First-principles data

Formula & Space group & Functional & Result \\
\hline
S1 Sb1 U1 & P4/nmm & r2SCAN+rVV10 & volume per atom 24.3 Å³ per atom \\
F1 Fr4 Mn1 O4 & P2_1/m & r2SCAN+U & first-stage gravimetric O2 release capacity 1.6 % \\
Cs2 F5 Mn1 & Cmc2_1 & PBE+U & heat of formation -2.98 eV per atom \\
Ge2 Hf6 Ni1 & I4/m & r2SCAN & crystal density 12.49 g cm⁻³; signed distance to the hull of all other phases (positive above) 35 meV per atom; cohesive energy of the solid 6.18 eV per atom; electronic DOS g(EF) 0.77 per eV per atom \\
Ca1 K1 Os4 P4 & P4/mmm & r2SCAN+rVV10 & total magnetic moment per atom 0.00 Bohr magnetons per atom \\
Hg2SnSe4 & I-4 & an optimally tuned hybrid (PBE-based, with a spin-orbit correction) & calculated smallest vertical gap minus fundamental gap at the optimally tuned hybrid level 0.00 eV \\
HgCdP8 & P-1 & r2SCAN & volume per atom 21.1 Å³ per atom \\
KAl(CO3)2 & R-3 & r2SCAN+rVV10 & heat of formation -2.14 eV per atom \\
K4Nb4V2O17 & Cm & r2SCAN & heat of formation -2.67 eV per atom \\
Au1 Cs2 Cu1 O2 & Fmmm & HSE06 & calculated Eg 2.47 eV \\
InNbTe2 & P-6m2 & r2SCAN & heat of formation -0.38 eV per atom \\
Al1 Fe7 & Im-3m & r2SCAN & heat of formation -0.10 eV per atom \\